r2SCAN predicts that tetragonal Ba1 Mn1 P1(100) (space group P4/nmm, No. 129) (7.5 Å thick film) has a density of states within about 0.2 eV of the Fermi level of 0.498 states/eV per atom, a spin polarisation near the Fermi level of -3.45 % and a largest spin moment on one atom of 2.864 μB.
HSE06 gives monoclinic Ag1 Au5 Pd6(001) (space group P2/m, No. 10) (20.6 Å thick film) a density of states within about 0.2 eV of the Fermi level of 0.363 states/eV per atom.
PBEsol+SOC predicts that tetragonal Co2 Cu1 Pt3 (space group P4/mmm, No. 123) has a density of states within about 0.2 eV of the Fermi level of 0.937 states/eV per atom, a largest spin moment on one atom of 1.900 μB and a largest orbital moment on one atom, in size of 0.087 μB.
optB88-vdW predicts that cubic Cu1 La1 Ni1 Y1(110) (space group F-43m, No. 216) (7.3 Å thick film) has a density of states within about 0.2 eV of the Fermi level of 0.886 states/eV per atom.